r²SCAN predicts that rhombohedral HfVN2 (R-3m, no. 166) has an enthalpy of formation of -1.57 eV atom⁻¹. PET-MAD-S 1.6 (machine-learned potential) gives rhombohedral B2CS (R3m, no. 160) (under biaxial strain of -1.2% in the (11-20) plane) a strain energy Es of 3.472 meV/atom and an avg. in-plane stress (+ = tension) of -5.293 GPa. PET-OMat-S (machine-learned potential) predicts that orthorhombic AlBNAs (Pmm2, no. 25) has a cell volume per atom of 12.5 Å3/atom. PBE predicts that tetragonal Hg2MgSeTe2 (I-4m2, no. 119) has a crystal density of 6.180 g/cc, a mean nearest-neighbour (NN) spacing of 2.777 Å, a lattice parameter a of 4.602 Å, a unit cell dimension c of 19.27 Å and a ⟨d⟩ from the Mg site to its 4 NNs of 2.809 Å. PBEsol gives Sr2HfTiO6 (Pmm2) (-1% uniaxial strain along [010]) a me* of 1.51 m0. PBE predicts that tetragonal La2RuVO6 (P4/mmm, no. 123) (P = 2.5 GPa) has a cell volume per atom of 12.1 Å3/atom. PBE gives Ga4P2AsSb (Cm) (on the lattice of In4P2AsSb) a mean nearest-neighbour (NN) spacing of 2.603 Å and a ⟨d⟩ from the Ga site to its 4 NNs of 2.681 Å. PBE predicts that tetragonal HfSnGe2O8 (I-4m2, no. 119) has a cell volume per atom of 12.0 Å3/atom. PBE gives tetragonal ordered Ba0.5Sr0.5NbO3 (P4/mmm, no. 123) a lowest optical phonon frequency at Γ (imaginary shown as negative) of 66.44 cm⁻¹. HSE06@PBE gives rhombohedral Li2ZrMoO6 (R3, no. 146) a calculated direct band gap of 4.547 eV. r²SCAN predicts that full-Heusler TaFe2Al has a bulk elastic modulus of 240 GPa. PBE predicts that orthorhombic GaAlNP (Pmm2, no. 25) (uniaxial [100] strain of -1%) has an electronic DOS g(EF) of 0.044 states/eV per atom, a strain energy Es of 0.948 meV/atom and an axial stress under uniaxial loading (tensile positive) of -1.902 GPa. LDA gives cubic PbGe (F-43m, no. 216) (uniaxial [111] strain of -1.6%) a mean density of states in a window of roughly ±0.2 eV centred on EF of 0.161 states/eV per atom, an average Fermi velocity of 8.302 10⁵ m/s, a strain energy Es of 1.980 meV/atom and an axial stress under uniaxial loading (tensile positive) of -1.250 GPa. SevenNet-0 (machine-learned potential) gives orthorhombic Ba2SnTiO6 (Amm2, no. 38) a cell volume per atom of 14.2 Å3/atom. r²SCAN gives Co3NiSi8 (Cmmm) (+1% uniaxial strain along [010]) a mean density of states in a window of roughly ±0.4 eV centred on EF of 0.242 states/eV per atom, a strain energy Es of 0.518 meV/atom and an axial stress under uniaxial loading (tensile positive) of 1.437 GPa. PBE predicts that monoclinic In2Ga5As7 (Cm, no. 8) (Cm chemical order, 38% hetero-pairs) has a crystal density of 5.136 g/cc, a mean nearest-neighbour (NN) spacing of 2.519 Å, a lattice parameter a of 13.80 Å, a cell length b of 4.157 Å, a unit cell dimension c of 12.50 Å and a conventional unit-cell parameter β of 95.82 deg.